crystal & space group & system & theory & remark & result \\
\hline
ZrCu₂Ga & Fm-3m, cubic & - & r2SCAN+SOC & - & D(E) averaged from about 0.2 eV below to about 0.2 eV above EF 0.279 states/eV per atom; ⟨vF⟩ 7.944 10⁵ m/s \\
PtNb2S6 & C2/m & - & OFR2 & - & D(E) averaged from about 0.2 eV below to about 0.2 eV above EF 0.145 states/eV per atom \\
(100)-oriented TiMn₂Ga₅ surface & I4/mmm, tetragonal & film thickness 9.5 Å & HSE & - & D(E) averaged from about 0.2 eV below to about 0.2 eV above EF 0.290 states/eV per atom; spin polarization near EF 1.30 %; largest single-site spin moment (m_max) 4.031 μ_B \\
Ir3Cu2 & R-3m & (10-11) surface, 9.2 Å film & r2SCAN+SOC & - & D(E) averaged from about 0.2 eV below to about 0.2 eV above EF 0.992 states/eV per atom \\
PtPd3 & P-6m2 & (11-20) surface, 4.1 Å film & HSEsol & - & D(E) averaged from about 0.2 eV below to about 0.2 eV above EF 1.227 states/eV per atom \\
(101)-oriented PtPd₃Au₂ surface & P4/mmm, tetragonal & film thickness 13.6 Å & GGA-PBEsol & - & D(E) averaged from about 0.2 eV below to about 0.2 eV above EF 1.315 states/eV per atom \\
ErTiSi & P4/nmm & (001) surface, 7.5 Å film & r²SCAN & doubtful: the cell isn't fully relaxed & D(E) averaged from about 0.2 eV below to about 0.2 eV above EF 2.011 states/eV per atom; spin polarization near EF -87.14 %; largest single-site spin moment (m_max) 2.611 μ_B \\
(100)-oriented HoFe₂B₂ surface & I4/mmm, tetragonal & film thickness 3.6 Å & GGA-PBEsol & - & D(E) averaged from about 0.2 eV below to about 0.2 eV above EF 1.682 states/eV per atom; spin polarization near EF -75.47 %; largest single-site spin moment (m_max) 3.459 μ_B \\
Ag8Sn & I4/mmm & - & r2SCAN+SOC & doubtful & D(E) averaged from about 0.2 eV below to about 0.2 eV above EF 0.221 states/eV per atom \\
(100)-oriented CaZn₂AlSi surface & I-4m2, tetragonal & film thickness 6.0 Å & r2SCAN+rVV10 & - & D(E) averaged from about 0.2 eV below to about 0.2 eV above EF 0.441 states/eV per atom \\
Sc4AgZn2Al & R-3m & (10-10) surface, 6.8 Å film & HSE & - & D(E) averaged from about 0.2 eV below to about 0.2 eV above EF 0.632 states/eV per atom \\
Ru2Co3 & - & (001) film, about 13 Å thick ({110} on the underlying cubic axes), with Ir for the outermost Ru & v2-sregTM & - & D(E) averaged from about 0.2 eV below to about 0.2 eV above EF 1.322 states/eV per atom; spin polarization near EF -30.03 %; largest single-site spin moment (m_max) 1.766 μ_B \\
SrAg₄ & I4/mmm, tetragonal & - & LDA & - & D(E) averaged from about 0.2 eV below to about 0.2 eV above EF 0.359 states/eV per atom \\
Fe₄PtPd₂Ni₃ & P4mm, tetragonal & - & r²SCAN & - & D(E) averaged from about 0.2 eV below to about 0.2 eV above EF 0.754 states/eV per atom; spin polarization near EF -58.59 %; largest single-site spin moment (m_max) 3.200 μ_B \\
(10-10)-oriented YRh₂Sn surface & P6₃/mmc, hexagonal & film thickness 11.5 Å & r2SCAN+D3(BJ) & - & D(E) averaged from about 0.2 eV below to about 0.2 eV above EF 0.637 states/eV per atom \\
(110)-oriented Fe₂CoPtB₂ surface & Fmm2, orthorhombic & film thickness 7.4 Å & HISS & doubtful: the run may have ended in a false, metastable or unconverged electronic or spin state & D(E) averaged from about 0.2 eV below to about 0.2 eV above EF 0.177 states/eV per atom; spin polarization near EF 40.45 %; largest single-site spin moment (m_max) 3.279 μ_B \\
(010)-oriented VHf₂NbC₄ surface & C2/m, monoclinic & film thickness 4.7 Å & optB88-vdW & - & D(E) averaged from about 0.2 eV below to about 0.2 eV above EF 0.542 states/eV per atom \\
LaMnRuP₂ & I-4m2, tetragonal & - & r²SCAN & - & D(E) averaged from about 0.2 eV below to about 0.2 eV above EF 0.558 states/eV per atom \\
(100)-oriented Hf₈Sn surface & I4/mmm, tetragonal & film thickness 4.7 Å & HSE & doubtful & D(E) averaged from about 0.2 eV below to about 0.2 eV above EF 0.710 states/eV per atom \\
(110)-oriented LiPdH surface & P4/mmm, tetragonal & film thickness 21.4 Å & r²SCAN & - & D(E) averaged from about 0.2 eV below to about 0.2 eV above EF 0.129 states/eV per atom \\
SrPdSi3 & I4mm & - & r²SCAN & - & D(E) averaged from about 0.2 eV below to about 0.2 eV above EF 0.317 states/eV per atom \\
CoNi4 & I4/m & (001) surface, 3.5 Å film & r²SCAN & - & D(E) averaged from about 0.2 eV below to about 0.2 eV above EF 1.253 states/eV per atom; spin polarization near EF -72.73 %; largest single-site spin moment (m_max) 2.145 μ_B \\
LaNi2SnP & P4/nmm & (100) surface, 6.4 Å film & HSEsol & - & D(E) averaged from about 0.2 eV below to about 0.2 eV above EF 0.356 states/eV per atom \\
(11-20)-oriented ZrAuGa surface & P6₃mc, hexagonal & film thickness 8.7 Å & AM05 & - & D(E) averaged from about 0.2 eV below to about 0.2 eV above EF 0.821 states/eV per atom \\
ZrTaAg & P4/nmm & - & r²SCAN & - & D(E) averaged from about 0.2 eV below to about 0.2 eV above EF 0.858 states/eV per atom \\
(10-10)-oriented YbCdSn surface & P-62m, hexagonal & film thickness 12.9 Å & GGA-PBEsol & doubtful & D(E) averaged from about 0.2 eV below to about 0.2 eV above EF 2.752 states/eV per atom \\
Ti₄FeNi & - & (110) slab, thickness ~8 Å, Cu replacing the outermost Fe atoms & GGA-PBEsol & - & D(E) averaged from about 0.2 eV below to about 0.2 eV above EF 1.062 states/eV per atom \\
(101)-oriented CsRh₂As₂ surface & I4/mmm, tetragonal & film thickness 7.7 Å & LDA & - & D(E) averaged from about 0.2 eV below to about 0.2 eV above EF 0.746 states/eV per atom \\
TiBi₄ & C2/c, monoclinic & - & HISS & - & D(E) averaged from about 0.2 eV below to about 0.2 eV above EF 0.466 states/eV per atom \\
(100)-oriented Rh₈Pt surface & I4/mmm, tetragonal & film thickness 8.1 Å & HSE12s & - & D(E) averaged from about 0.2 eV below to about 0.2 eV above EF 0.841 states/eV per atom \\
LaPtAuAl₂ & P4/nmm, tetragonal & - & LDA & - & D(E) averaged from about 0.2 eV below to about 0.2 eV above EF 0.650 states/eV per atom \\
Ti₃NiS₆ & R-3, rhombohedral & - & r2SCAN+rVV10 & - & D(E) averaged from about 0.2 eV below to about 0.2 eV above EF 0.347 states/eV per atom \\